First-principles data

formula; space group; theory; result
FeAu2; I4/mmm; DFT (r2SCAN); "shear modulus of elasticity 32 GPa; Young's modulus E 90 GPa"
Fe2Ti3N3; I4/mmm; DFT (r2SCAN); bulk modulus 242 GPa
MoNbLiB₆; P6̄m2, hexagonal; DFT (r2SCAN); mean atomic volume 8.7 Å3/atom
AuAgCF₆; P1̄, triclinic; r2SCAN+rVV10; "maximum local magnetic moment 0.12 μB; μ_0M_s 0.01 T; magnitude of the spin polarisation of the Fermi-level density of states 57 %; energy of the lowest non-ferromagnetic order relative to the ferromagnetic state 7 meV per magnetic atom"
NiHf2GeTe5; R3m; r2SCAN+rVV10; "theoretical density 8.08 g/cm^3; E_compound − E_competing phases 165 meV/atom; cohesive energy of the solid 4.44 eV/atom; electronic density of states at the Fermi level N(EF) 0.24 per eV per atom"
NiC (nickel monocarbide); P4/mbm, tetragonal; DFT (r2SCAN); magnetic moment per atom 0.00 μB per atom
InPaO4; P2/c; DFT (r2SCAN); "shear modulus of elasticity 69 GPa; Young's modulus E 176 GPa"
CaN₂ (calcium diazenide); Cmcm, orthorhombic; DFT (r2SCAN); heat of formation -0.62 eV/atom
NaAlO₂ (sodium aluminate); Pna2₁, orthorhombic; DFT (r2SCAN); mean atomic volume 12.3 Å3/atom
Ba₂SbI; R3̄m, rhombohedral; hybrid DFT (HSE06); calculated minimum vertical gap between the valence and conduction bands 1.68 eV
Fe₂Bi₂O₅; P3, trigonal; r2SCAN+U+rVV10; "theoretical density 8.23 g/cm^3; E_compound − E_competing phases 123 meV/atom"
Rh₃CoO₆; C2/m, monoclinic; r2SCAN+U; "theoretical density 6.67 g/cm^3; E_compound − E_competing phases 151 meV/atom; electronic density of states at the Fermi level N(EF) 0.27 per eV per atom"